{"formula": "hexagonal N2NbSc", "sg": "P63/mmc", "xc": "HSE06 hybrid DFT", "calculated band gap E_g [eV]": 0.42}
{"formula": "oxide argyrodite BrLi6O5P", "xc": "r2SCAN meta-GGA", "calculated band gap E_g [eV]": 6.16}
{"formula": "cubic F6GaKRb2", "xc": "HSE06 hybrid DFT", "calculated band gap E_g [eV]": 8.46}
{"formula": "rhombohedral Cl3RbSr", "sg": "R-3", "xc": "HSE06 hybrid DFT", "calculated band gap E_g [eV]": 6.64}